First-principles data

1. monoclinic GeLa4SbTe2 (P2/m, #10): r2SCAN+rVV10 N_5s(EF) of Te in states/(eV·Te atom) 0.002, N_5p(EF) of Te in states/(eV·Te atom) 0.051
2. Zr2N (P-3m1): DFT-r2SCAN N_4d(EF) of Zr in states/(eV·Zr atom) 0.78, N_2p(EF) of N in states/(eV·N atom) 0.11
3. Au2Zn3 (Fdd2): DFT-r2SCAN N_5d(EF) of Au in states/(eV·Au atom) 0.059, N_3d(EF) of Zn in states/(eV·Zn atom) 0.005
4. monoclinic Ag5Ga2Zn4 (C2/m, #12): DFT-r2SCAN N_4d(EF) of Ag in states/(eV·Ag atom) 0.046, N_3d(EF) of Zn in states/(eV·Zn atom) 0.006, N_4s(EF) of Ga in states/(eV·Ga atom) 0.10, N_4p(EF) of Ga in states/(eV·Ga atom) 0.39
5. monoclinic CPt2Y6 (P2_1/c, #14): DFT-r2SCAN N_4d(EF) of Y in states/(eV·Y atom) 1.06, N_5d(EF) of Pt in states/(eV·Pt atom) 0.15, N_2p(EF) of C in states/(eV·C atom) 0.18
6. tetragonal LaPRu2Sn (P4/nmm, #129): DFT-r2SCAN N_5d(EF) of La in states/(eV·La atom) 0.73, N_4f(EF) of La in states/(eV·La atom) 0.10, N_4d(EF) of Ru in states/(eV·Ru atom) 0.82, N_5s(EF) of Sn in states/(eV·Sn atom) 0.064, N_5p(EF) of Sn in states/(eV·Sn atom) 0.54, N_3p(EF) of P in states/(eV·P atom) 0.20
7. tetragonal CuGa4Rh3Sr2 (P-4m2, #115): DFT-r2SCAN N_4d(EF) of Sr in states/(eV·Sr atom) 0.38, N_4d(EF) of Rh in states/(eV·Rh atom) 0.55, N_3d(EF) of Cu in states/(eV·Cu atom) 0.13, N_4s(EF) of Ga in states/(eV·Ga atom) 0.064, N_4p(EF) of Ga in states/(eV·Ga atom) 0.47
8. hexagonal CSScZr (P-6m2, #187): DFT-r2SCAN N_3d(EF) of Sc in states/(eV·Sc atom) 0.58, N_4d(EF) of Zr in states/(eV·Zr atom) 1.02, N_2p(EF) of C in states/(eV·C atom) 0.12, N_3p(EF) of S in states/(eV·S atom) 0.072
9. tetragonal CuLaSi2Zn (I-4m2, #119): DFT-r2SCAN N_5d(EF) of La in states/(eV·La atom) 0.33, N_4f(EF) of La in states/(eV·La atom) 0.11, N_3d(EF) of Cu in states/(eV·Cu atom) 0.070, N_3d(EF) of Zn in states/(eV·Zn atom) 0.011, N_3p(EF) of Si in states/(eV·Si atom) 0.19
10. hexagonal Se4TaW (P-6m2, #187): r2SCAN+rVV10 N_5d(EF) of Ta in states/(eV·Ta atom) 0.96, N_5d(EF) of W in states/(eV·W atom) 0.099, N_4p(EF) of Se in states/(eV·Se atom) 0.088
11. tetragonal AuMg3Pd12 (P4/mmm, #123): DFT-r2SCAN N_4d(EF) of Pd in states/(eV·Pd atom) 1.07, N_5d(EF) of Au in states/(eV·Au atom) 0.14
12. Ba2Rh4Ge5 (Cmcm): DFT-r2SCAN N_5d(EF) of Ba in states/(eV·Ba atom) 0.16, N_4d(EF) of Rh in states/(eV·Rh atom) 0.30, N_4s(EF) of Ge in states/(eV·Ge atom) 0.007, N_4p(EF) of Ge in states/(eV·Ge atom) 0.18
13. Ti6Fe5 (Immm): DFT-r2SCAN N_3d(EF) of Ti in states/(eV·Ti atom) 0.33, N_3d(EF) of Fe in states/(eV·Fe atom) 0.25
14. tetragonal AsBa5Sn2 (I4/mcm, #140): DFT-r2SCAN N_5d(EF) of Ba in states/(eV·Ba atom) 0.047, N_5s(EF) of Sn in states/(eV·Sn atom) 0.002, N_5p(EF) of Sn in states/(eV·Sn atom) 0.017, N_4s(EF) of As in states/(eV·As atom) 0.001, N_4p(EF) of As in states/(eV·As atom) 0.004
15. NbZn7 (Fm-3m): DFT-r2SCAN N_4d(EF) of Nb in states/(eV·Nb atom) 1.00, N_3d(EF) of Zn in states/(eV·Zn atom) 0.009
16. cubic Al2Mn (Fd-3m, #227): DFT-r2SCAN N_3d(EF) of Mn in states/(eV·Mn atom) 0.72, N_3p(EF) of Al in states/(eV·Al atom) 0.20